revTPSS run on tetragonal Ta3Al5 intermetallic (P4/mmm) finished: volume per atom = 16.1 Å^3/atom
GW (G₀W₀@PBE) run on trigonal ordered MgSe0.25Te0.75 (P3m1) finished: computed smallest direct gap = 3.347 eV
r2SCAN run on trigonal Cs2AgCrCl6 (cesium silver chromium chloride) (P-3m1), +2% uniaxial strain along [11-20] finished: largest local spin magnetic moment μ_spin = 2.832 μB
PBEsol run on cubic ordered Mg0.75Zn0.25Se (Pm-3m) finished: Voigt–Reuss–Hill shear modulus = 42.54 GPa, E_Hill = 105.9 GPa, elastic constant C11 = 129.1 GPa, elastic constant C12 = 38.90 GPa, elastic constant C44 = 40.92 GPa
rSCAN run on matlockite-type BaFCl (P4/nmm), at 0.5 GPa finished: hole effective mass m_h* harmonically averaged over directions = 1.584 m₀
RPBE run on monoclinic MgCd2ZnO4 (magnesium cadmium zinc oxide) (Pm), +5.4% shear strain between [100] and [010] finished: strain energy per atom = 3.579 meV per atom, tangential stress = 1.434 GPa
r2SCAN run on SnSi3C2Ge2 (Cmm2), at 7.5 GPa finished: cell length a = 6.200 Å, unit-cell edge length b = 7.598 Å, c = 5.205 Å, D_calc = 5.042 g/cm³, mean nearest-neighbour distance = 2.044 Å, minimum first-shell distance around Si = 1.872 Å
PBEsol run on cubic ordered Al0.25Ga0.75P (P-43m) (remark: without LO-TO splitting) finished: highest Γ-point phonon frequency = 430 cm-1
MACE-MPA-0 (machine-learned potential) run on rhombohedral Hf2ZrCr2N5 (hafnium zirconium chromium nitride) (R3m) finished: elastic constant C44 = 126.2 GPa, ν_VRH = 0.284, v_L (polycrystal) = 6.232 km/s, polycrystalline transverse sound velocity = 3.420 km/s, elastic Debye temperature θ_D = 516.8 K
PBEsol run on monoclinic ordered Sn0.25Si0.75O2 (C2/m), Cm order finished: formation energy from the elements = -2.44 eV per atom
PBE run on monoclinic Ti5S8 (titanium sulfide) (C2/m), +2.4% biaxial strain in the (001) plane finished: volume per atom = 18.9 Å^3/atom
PBEsol run on rhombohedral Ag3Cu2CoSn2 intermetallic (R3m) finished: electronic density of states near the Fermi level (within about 0.2 eV) = 0.580 states/eV per atom, spin polarisation of the electronic states near the Fermi level = -50.21 %, largest local spin magnetic moment μ_spin = 1.311 μB